intermetallic Fe2RuGa3 in P4/mmm, No. 123; HSE06 hybrid DFT (remark: doubtful: it relaxed to a cell whose proportions differ from the given one's by over 8%); electronic density of states near the Fermi level (within about 0.2 eV): 0.321 states/eV per atom; degree of spin polarisation around EF: -34.30 %; highest spin magnetic moment among all atomic sites: 2.938 Bohr magnetons
intermetallic Ta4WRe in P4/mmm, No. 123; r2SCAN+rVV10; electronic density of states near the Fermi level (within about 0.2 eV): 0.625 states/eV per atom
gold tin antimonide (AuSnSb) in P3m1, No. 156, under an applied pressure of 3 GPa; HSE06 hybrid DFT; electronic density of states near the Fermi level (within about 0.2 eV): 0.367 states/eV per atom; average Fermi velocity: 13.15 10⁵ m/s
Ti2Hf2CN in Pm, No. 6; WC; electronic density of states near the Fermi level (within about 0.2 eV): 0.561 states/eV per atom
intermetallic CrIr5 in Cmmm, No. 65; DFT-LDA; electronic density of states near the Fermi level (within about 0.2 eV): 0.846 states/eV per atom; degree of spin polarisation around EF: 16.85 %; highest spin magnetic moment among all atomic sites: 1.007 Bohr magnetons
intermetallic HfTiSn in I4mm, No. 107; HSE06 hybrid DFT; electronic density of states near the Fermi level (within about 0.2 eV): 0.520 states/eV per atom; average Fermi velocity: 2.681 10⁵ m/s
Mo2LaSi2C in P4/mmm, No. 123; DFT (PBEsol); electronic density of states near the Fermi level (within about 0.2 eV): 0.486 states/eV per atom
intermetallic Ca2AuMg in P4/mmm, No. 123, constrained to the Ca2AuAg lattice; DFT-LDA; electronic density of states near the Fermi level (within about 0.2 eV): 0.729 states/eV per atom; average Fermi velocity: 4.913 10⁵ m/s
CuAsS in P-3m1; HSE06 hybrid DFT; electronic density of states near the Fermi level (within about 0.2 eV): 0.206 states/eV per atom
SnSTe in P6_3mc, No. 186; DFT-LDA; electronic density of states near the Fermi level (within about 0.2 eV): 0.345 states/eV per atom
potassium nickel selenide (KNi2Se2) in I4/mmm, No. 139, under an applied pressure of 8 GPa; DFT-LDA; electronic density of states near the Fermi level (within about 0.2 eV): 0.937 states/eV per atom
palladium tin sulfide (Pd3Sn2S2) in R-3m, No. 166; DFT (PBEsol); electronic density of states near the Fermi level (within about 0.2 eV): 0.448 states/eV per atom; arithmetic mean of the Voigt and Reuss shear moduli: 25.23 GPa; aggregate Young's modulus Y (VRH): 68.39 GPa; single-crystal elastic constant C11: 95.82 GPa; single-crystal elastic constant C12: 59.67 GPa; single-crystal elastic constant C13: 63.11 GPa
zirconium niobium carbide (Zr3Nb3C4) in C2, No. 5; DFT (PBEsol); electronic density of states near the Fermi level (within about 0.2 eV): 0.614 states/eV per atom; arithmetic mean of the Voigt and Reuss shear moduli: 123.3 GPa; aggregate Young's modulus Y (VRH): 312.5 GPa; Poisson's ratio (Hill): 0.267; longitudinal wave velocity of the polycrystalline aggregate: 7.334 km/s; vt (polycrystal): 4.133 km/s
TaMoAs2 in Imm2, +2% biaxial strain in the (100) plane; HSE06 hybrid DFT; electronic density of states near the Fermi level (within about 0.2 eV): 0.284 states/eV per atom; average Fermi velocity: 5.504 10⁵ m/s
intermetallic AgAl in P4/mmm, No. 123; DFT (PBEsol); electronic density of states near the Fermi level (within about 0.2 eV): 0.362 states/eV per atom; average Fermi velocity: 9.803 10⁵ m/s; orientationally averaged unscreened plasma frequency: 8.339 eV; unscreened plasma energy in the basal plane: 8.269 eV; c-axis unscreened plasma energy: 8.477 eV; directionally averaged resistivity–mean free path product: 8.069 10⁻¹⁶ Ω m²
Ba2CoGa in R3m; PBEsol+SOC; electronic density of states near the Fermi level (within about 0.2 eV): 1.216 states/eV per atom
Nb2Hf2CN in Cmmm, No. 65, constrained to the Hf2Zr2CN lattice; optB88-vdW; electronic density of states near the Fermi level (within about 0.2 eV): 0.560 states/eV per atom
TiZrSe2Te2 in P3m1, No. 156, +0.5% [11-20] uniaxial strain; DFT-LDA; electronic density of states near the Fermi level (within about 0.2 eV): 0.349 states/eV per atom
V3Mo2 in R-3m, at 12 GPa; mBEEF; electronic density of states near the Fermi level (within about 0.2 eV): 0.732 states/eV per atom
calcium lutetium gallium silicide (CaLuGaSi) in Amm2, No. 38, constrained to the CaLaGaSi lattice; DFT-LDA; electronic density of states near the Fermi level (within about 0.2 eV): 0.670 states/eV per atom
intermetallic VNi6Bi in P4/mmm, No. 123, biaxial ε∥ = -3%, (001) plane; DFT (PBEsol); electronic density of states near the Fermi level (within about 0.2 eV): 0.779 states/eV per atom; E_strain: 18.95 meV/atom; mean in-plane normal stress in the tension-positive convention: -9.168 GPa
intermetallic La2Au3Cu in Pmm2, No. 25; HSE06 hybrid DFT; electronic density of states near the Fermi level (within about 0.2 eV): 0.638 states/eV per atom
zirconium tungsten vanadium nitride (ZrWVN2) in Cc, No. 9; LAK; electronic density of states near the Fermi level (within about 0.2 eV): 0.451 states/eV per atom
SnGe5Si2 in P3m1, No. 156; SCAN; electronic density of states near the Fermi level (within about 0.2 eV): 0.053 states/eV per atom
intermetallic VSn3 in I4/mmm, No. 139; PBEsol+SOC; electronic density of states near the Fermi level (within about 0.2 eV): 0.858 states/eV per atom; largest orbital moment magnitude on any atom: 0.025 Bohr magnetons
titanium zirconium tantalum sulfide (TiZrTaS6) in P3m1, No. 156; rVV10; electronic density of states near the Fermi level (within about 0.2 eV): 0.369 states/eV per atom; arithmetic mean of the Voigt and Reuss shear moduli: 27.45 GPa; aggregate Young's modulus Y (VRH): 67.90 GPa; single-crystal elastic constant C11: 138.4 GPa; single-crystal elastic constant C12: 31.67 GPa; single-crystal elastic constant C13: 12.42 GPa
YRh2Ga3 in P6/mmm; optB88-vdW; electronic density of states near the Fermi level (within about 0.2 eV): 0.571 states/eV per atom
intermetallic HfZr3Cu2 in P4mm, No. 99; r2SCAN+D3(BJ)-ATM; electronic density of states near the Fermi level (within about 0.2 eV): 0.529 states/eV per atom
Nb4C2SeSTe2 in Cm, No. 8; r2SCAN+D3(BJ); electronic density of states near the Fermi level (within about 0.2 eV): 0.161 states/eV per atom
intermetallic NiSnIn in Imma, No. 74; HSE06 hybrid DFT; electronic density of states near the Fermi level (within about 0.2 eV): 0.325 states/eV per atom
D019 YMg3 in P63/mmc; r2SCAN meta-GGA; electronic density of states near the Fermi level (within about 0.2 eV): 0.755 states/eV per atom; arithmetic mean of the Voigt and Reuss shear moduli: 21.26 GPa; aggregate Young's modulus Y (VRH): 54.79 GPa; single-crystal elastic constant C11: 69.87 GPa; single-crystal elastic constant C12: 38.62 GPa; single-crystal elastic constant C13: 20.15 GPa
Si2TiS3Se3 in P3m1, No. 156; SCAN; electronic density of states near the Fermi level (within about 0.2 eV): 0.082 states/eV per atom